Task: estimate the GGA-PBEsol result for intermetallic Pt7Pd (Fm-3m, #225) ((001) biaxial strain, ε_∥ = +2.25%, ε_⊥ = 0).
Answer: DOS near E_F (about ±0.2 eV) 1.964 states/eV per atom, strain energy E_s 26.38 meV/atom and mean in-plane normal stress in the tension-positive convention 11.63 GPa

Task: estimate the BEEF-vdW result for the bismuth ruthenium manganese oxide Bi3RuMn2O9 (C2/m, #12).
Answer: net magnetic moment μ 0.61 μB/atom

Task: estimate the r2SCAN meta-GGA result for the lutetium copper oxide LuCu2O4 (I41/a, #88) (ε_[001] = +1%, uniaxial).
Answer: DOS near E_F (about ±0.4 eV) 0.248 states/eV per atom, spin polarization near E_F 88.15 %, max. atomic spin moment m_s 0.319 μ_B, strain energy E_s 0.993 meV/atom and stress along the uniaxial loading direction (positive for tension) 3.349 GPa

Q: What does N12-SX give for the potassium sodium thorium chloride KNaThCl6 (Cm, #8) (at the lattice parameters of KNaPuCl6)?
A: The calculated energy gap is 6.58 eV.

Q: What does r2SCAN meta-GGA give for O3 Si1 Zn1 (Ibam, #72) (ε_[001] = +1%, uniaxial)?
A: The static dielectric constant ε_0 is 5.4.

Task: estimate the HSEsol result for the lead tin mercury sulfide Pb2Sn2HgS5 (Cm, #8) (+0.5% isotropic strain within the (001) plane).
Answer: calculated energy gap 0.92 eV

Q: What does GGA-PBEsol give for Cu2 Mg1 S4 Si1 (I-42m, #121)?
A: The bulk modulus is 84 GPa.

Task: estimate the BEEF-vdW result for intermetallic Pt5Zn3 (Pbam, #55) (at the lattice parameters of Pt5Al3).
Answer: DOS near E_F (about ±0.4 eV) 0.553 states/eV per atom

Q: What does HSEsol give for Fe4Ir2GaSn (P-4m2)?
A: The atomic volume is 13.8 Å3/atom.

Q: What does MS-PBEl give for C1 Cr3 P1 (Cmcm, #63)?
A: The net magnetic moment μ is 0.54 μB/atom.

Task: estimate the r2SCAN meta-GGA result for Ca1 Hg2 Mg1 S7 Zn3 (Cm, #8) (at 1.5 gigapascals).
Answer: calculated E_g (direct) 1.794 eV

Q: What does GGA-PBEsol give for Al4 C1 N3 Ti8 (P-3m1, #164) (ε_[1-100] = -3%, uniaxial)?
A: The DOS near E_F (about ±0.4 eV) is 0.430 states/eV per atom, the strain energy E_s is 11.15 meV/atom and the stress along the uniaxial loading direction (positive for tension) is -9.385 GPa.

Q: What does HSE06+BSE give for the cesium rubidium lithium bromide CsRbLi2Br4 (Imm2, #44) (applied [100]–[010] shear of +3.6%)?
A: The electron–hole binding energy of the lowest direct excitonic state is 0.664 eV, the E_opt (first bright exciton) is 4.649 eV and the BSE refractive index at 589 nm is 1.835.

Q: What does TM give for intermetallic Ni5Cu3In4 (P3m1, #156) (at 16 gigapascals)?
A: The DOS near E_F (about ±0.4 eV) is 0.500 states/eV per atom.

Q: What does RPA@r2SCAN give for the tungsten nitride WN (P63/mmc, #194)?
A: The ΔH_f is -0.05 eV per atom.
Measurements on WN (δ, WC-type, P-6m2) find a formation enthalpy of -24.5 kJ/mol (298 K).

Task: estimate the r2SCAN meta-GGA result for intermetallic TaAu3 (Pmmn, #59).
Answer: DOS near E_F (about ±0.2 eV) 0.317 states/eV per atom, VRH shear modulus G 62.57 GPa, aggregate Young's modulus Y (VRH) 169.5 GPa, Poisson's ratio (Voigt–Reuss–Hill average) 0.354, v_L (polycrystal) 3.862 km/s and speed of sound (shear waves, polycrystal) 1.835 km/s